Simulation summary

HSE06 run on HfO₂ layer on the (0001) surface of GaN, N atom (bonded to 4 Ga at 1.91 to 2.00 Å; 2.0 Å from the defect's centre; 1.5 Å into the GaN from the interface at the Ga face (0001) of GaN) at a Ga dangling bond (backed by three N) (charge 0; spin moment 1 μB; 0.7 Å into the GaN from the interface at the Ga face (0001) of GaN) in a stack (remark: one small model of the interface) finished: ground-state intrinsic atomic orbital (IAO) charge on the nitrogen atom = -0.85 e
HSE06 run on model 2 of the amorphous SiO₂/amorphous InGaZnO₄ heterostructure, added N atom (bonded to 1 Ga at 1.90 Å, 1 Zn at 1.92 Å and 2 In at 2.07 to 2.36 Å; 1.6 Å into the amorphous InGaZnO4 from the interface) at an O vacancy with 2 N in place of 2 O beside it (charge 0; 2.6 Å into the amorphous InGaZnO4 from the interface) in a stack (remark: one small model of the interface; includes a wider rearrangement of the stack; atoms move off their sites) finished: ground-state intrinsic atomic orbital (IAO) charge on the nitrogen atom = -1.13 e